chalcopyrite CuGaS2 / DFT-LDA / energy of formation -0.75 eV/atom
Mg4STe3 in Amm2, no. 38 / r²SCAN / energy of formation -1.17 eV/atom
Mo3Nb2Ta4W3 in I4/mmm, no. 139 / r²SCAN / energy of formation -0.12 eV/atom
Ag2Ga2Pd3Pt in I4mm, no. 107 / SevenNet-l3i5 (machine-learned potential) / energy of formation -0.45 eV/atom